We ran HSE06 + spin-orbit coupling on negative charge carriers (e⁻) in orthorhombic ScInS₃ (space group Cmc2₁) and found that its Seebeck coefficient at 600 K (doping 1e+18 per cm³) is -704 μV/K, its Seebeck coefficient at 600 K (doping 1e+19 per cm³) is -506 μV/K, its Seebeck coefficient at 600 K (doping 1e+20 per cm³) is -312 μV/K and its Seebeck coefficient at 600 K (doping 1e+21 per cm³) is -130 μV/K.